Within r²SCAN, interstitial H near the Ge(001)/Al2O3 interface (0.5 Å into the amorphous Al2O3 from interface 2, the lower (001) face of Ge against Al2O3, bonded to 1 O at charge +1, bonded to 1 O at charge -1) (remark: one site in one model; one charge is only metastable; the same calculation in HSE06 missed its lab check) is found to have a thermodynamic transition level ε(+1/0) relative to the Ge valence band maximum of 1.44 eV. Within TASK, V_Ge near the interface of a pseudomorphic Ge film on Si(001) (2.2 Å into the Ge from interface 1, at a site bonded to 4 Ge) (remark: one site in one model; the same calculation in HSE06 missed its lab check) is found to have a thermodynamic transition level ε(-1/-2) relative to the Ge valence band maximum of 0.24 eV. Within TASK, a missing Ge atom close to the GeO2/Ge(001) heterointerface (8.4 Å into the Ge from interface 2, at a site bonded to 4 Ge) (remark: one site in one model; one charge is only metastable; not converged with the cell's size; the same calculation in HSE06 missed its lab check) is found to have a thermodynamic transition level ε(+1/0) relative to the Ge valence band maximum of -0.41 eV, a thermodynamic transition level ε(0/-1) relative to the Ge valence band maximum of -0.03 eV and a thermodynamic transition level ε(-3/-4) relative to the Ge valence band maximum of 0.91 eV.